First-principles data

At the vdW-DF2 level, MgLaAu₂Zn₂ (space group P3̄m1) shows a formation energy of -0.63 eV per atom.

At the r2SCAN level, trigonal titanium sulfide (Ti$_2$S) (space group P-3m1, no. 164) (lattice parameters set to Zr$_2$S values) shows a density of states within about 0.2 eV of the Fermi level of 0.630 states/eV per atom, a Drude plasma energy (mean over directions) of 2.006 eV, a Drude plasma energy (along c) of 2.565 eV, a resistivity times mean free path, ρλ (mean over directions) of 34.34 10⁻¹⁶ Ω m², a resistivity times mean free path, ρλ (in the basal plane) of 47.24 10⁻¹⁶ Ω m² and a resistivity times mean free path, ρλ (along c) of 22.21 10⁻¹⁶ Ω m².

According to PBEsol, cubic Ca$_3$SbBr$_3$ (space group Pm-3m, no. 221) has a volume of 31.4 Å³ per atom.

According to PBEsol, cubic intermetallic ZrPtPb (space group F-43m, no. 216) has a static dielectric constant of 23.5.

According to SevenNet-l3i5 (machine-learned potential), tetragonal barium palladium zinc arsenide (BaPdZnAs$_2$) (space group I-4m2, no. 119) (remark: without LO-TO splitting) has a highest zone-center phonon of 164 cm⁻¹.

At the vdW-DF-cx level, tetragonal magnesium mercury tin phosphide (MgHgSn$_2$P$_4$) (space group I-4, no. 82) (+0.8% axial strain in the [001] direction) shows an energy relative to the unstrained cell of 0.230 meV/atom and a uniaxial stress, positive in tension of 0.373 GPa.

At the HSE06 level, tetragonal rubidium potassium calcium antimonide (RbKCa$_2$Sb$_2$) (space group P4mm, no. 99) shows a computed band gap of 2.12 eV.

According to r2SCAN, monoclinic Cd$_4$SSe$_3$ (space group Pm, no. 6) ((001) plane strained biaxially by +1.6%) has a volume of 28.3 Å³ per atom.

According to r2SCAN, tetragonal ZrKCs$_2$OH$_5$ (space group I4mm, no. 107) has an electron effective mass of 0.87 electron masses.

According to PBEsol, trigonal SnSiC (space group P-3m1, no. 164) (+1.5% axial strain in the [1-100] direction) has a lowest optical phonon at the zone centre (negative if imaginary) of 71.53 cm⁻¹.

At the r2SCAN+D3(BJ) level, In4GaAs4Sb (space group R3m) shows a computed band gap of 0.00 eV.

At the rVV10 level, monoclinic Mo$_2$WS$_5$Te (space group Cm, no. 8) shows a volume of 20.1 Å³ per atom.

According to PBEsol, tetragonal ThSiSe (space group I4/mmm, no. 139) (sheared by +4.5% between the [110] and [001] axes) has a lowest optical phonon at the zone centre (negative if imaginary) of -151.7 cm⁻¹.

According to PBEsol, rhombohedral zinc indium aluminum oxide (Zn$_2$InAl$_3$O$_8$) (space group R-3m, no. 166) has a long-wavelength refractive index (mean over directions) of 1.953 and a birefringence (extraordinary less ordinary index) of 0.085.

According to AM05, triclinic Al$_4$Se$_5$S (space group P1, no. 1) has a hole mass (harmonic mean over directions) of 1.158 m_e and an energy of mixing from Al2Se3 and Al2S3 in the Cc structure of 5.022 meV/atom.

According to PET-OMAD-S (machine-learned potential), tetragonal Rh$_2$Ti$_2$AsP (space group P-4m2, no. 115) has a formation energy of -0.95 eV per atom.

According to GFN1-xTB (tight binding), hexagonal close-packed Ir has an energy relative to the fcc structure of 63.34 meV/atom.

At the HSE06 level, tetragonal SnGe$_2$Si$_5$ (space group P-42m, no. 111) (+1% axial strain in the [001] direction) shows a computed smallest direct gap of 0.774 eV.

According to LDA, Ra2ZnSeO6 (space group Fm-3m) has a lowest optical phonon at the zone centre (negative if imaginary) of 102.6 cm⁻¹.

At the r2SCAN level, CdSbP (space group C2) (+1% uniaxial strain along [100]) shows a volume of 27.0 Å³ per atom.

According to LDA, SrMgPtGe2 (space group I-4m2) (+2.25% biaxial strain in the (001) plane) has a density of states within about 0.2 eV of the Fermi level of 0.374 states/eV per atom.

At the r2SCAN+D3(BJ) level, rhombohedral Ga$_2$In$_2$S$_3$Se (space group R3m, no. 160) ((0001) plane strained biaxially by +1%) shows a volume of 25.1 Å³ per atom.

At the MACE-MPA-0 (machine-learned potential) level, rhombohedral sodium lanthanum iron oxide (NaLa$_2$FeO$_6$) (space group R-3, no. 148) shows a volume of 12.9 Å³ per atom.

At the HSE06 level, tetragonal yttrium nickel nitride (Y$_2$NiN$_2$) (space group I4/mmm, no. 139) (remark: doubtful: it includes the strain energy of another functional's geometry) shows a formation energy of -1.43 eV per atom.

At the r2SCAN level, tetragonal B$_3$N$_2$P (space group I-4m2, no. 119) ((110) plane strained biaxially by +0.75%) (remark: doubtful) shows a mean lattice thermal conductivity at 300 K of 155.9 W/(m K), a lattice thermal conductivity across the c axis at 300 K of 176.2 W/(m K) and a mean lattice thermal conductivity at 300 K with a single isotope of each element of 171.2 W/(m K).

At the r2SCANh level, orthorhombic intermetallic CsMgZn$_3$Bi$_3$ (space group Pmm2, no. 25) shows a volume of 30.7 Å³ per atom.

According to GFN1-xTB (tight binding), 3C-SiC (space group F-43m, no. 216) ((110) plane strained biaxially by +0.5%) has an energy relative to the unstrained cell of 0.808 meV/atom and a mean in-plane stress, positive in tension of 2.295 GPa.

At the PBEsol level, tetragonal strontium cadmium oxide (Sr$_4$CdO$_5$) (space group I4/mmm, no. 139) shows an elastic constant C33 of 188.3 GPa, an elastic constant C44 of 52.66 GPa, a Poisson's ratio (Hill average) of 0.254, a longitudinal speed of sound in a polycrystal of 5.553 km/s, a transverse speed of sound in a polycrystal of 3.189 km/s and an elastic Debye temperature of 418.2 K.

According to PET-OMat-S (machine-learned potential), orthorhombic silver tantalum selenide (AgTaSe$_3$) (space group Cmcm, no. 63) has a bulk modulus of 66 GPa.

According to WC, rhombohedral AlKSbH (space group R3m, no. 160) has a volume of 25.7 Å³ per atom.

According to SOGGA11-X, Mg4GeSn (space group R-3m) has a computed band gap of 1.62 eV.

According to WC, trigonal TiSiC$_2$ (space group P3m1, no. 156) (P = 9 GPa) has a computed smallest direct gap of 1.027 eV.